K$_{2}$CdVCl$_{6}$ in Fm-3m was studied in HSE06, where its theoretical bandgap equals 2.94 eV.

Rb$_{2}$PaAt$_{6}$ in Fm-3m was studied in HSE06, where its theoretical bandgap equals 3.13 eV.

RbPdHCl$_{6}$ in P-1 was studied in HSE06, where its theoretical bandgap equals 2.06 eV.

Within r2SCAN, BaTi$_{10}$S$_{16}$ in P-1 is found to have a theoretical bandgap of 0.00 eV.

Within r2SCAN+rVV10, C$_{3}$H$_{9}$AsN$_{6}$O$_{4}$ in P-1 is found to have a theoretical bandgap of 4.59 eV.

Cs$_{2}$Se$_{5}$ in P2$_{1}$2$_{1}$2$_{1}$ was studied in HSE06, where its theoretical bandgap equals 1.72 eV.

CdC$_{6}$O$_{4}$Cl$_{2}$·3H$_{2}$O in C2/c was studied in HSE06, where its theoretical bandgap equals 2.11 eV.

Within HSE06, C13H12Cl2FeN3O3 in P-1 is found to have a theoretical bandgap of 3.31 eV.

Within HSE06, Fr$_{2}$VI$_{5}$ in Fmm2 is found to have a theoretical bandgap of 1.98 eV.

BaMg2Ga2 in I4/mmm was studied in r2SCAN, where its theoretical bandgap equals 0.00 eV.

Within HSE06, calcium dodecahydro-closo-dodecaborate in C2/c is found to have a theoretical bandgap of 6.38 eV.

Within HSE06, LaRhZnGe$_{2}$ in I-4m2 is found to have a theoretical bandgap of 0.00 eV.